Calculated properties

r2SCAN+rVV10, against HSE06's band edges run on spinel Al2MgS4, hydrogen interstitial finished: interstitial hydrogen donor depth EC − ED = 1.14 eV, energy of the defect's acceptor level (E_VBM = 0) = 2.36 eV, depth ΔE of the deepest defect level from the closer of Ec and Ev = 1.14 eV
r2SCAN+rVV10, against HSE06's band edges run on O5SbV in #15, hydrogen interstitial finished: interstitial hydrogen donor depth EC − ED = 0.47 eV, depth ΔE of the deepest defect level from the closer of Ec and Ev = 0.47 eV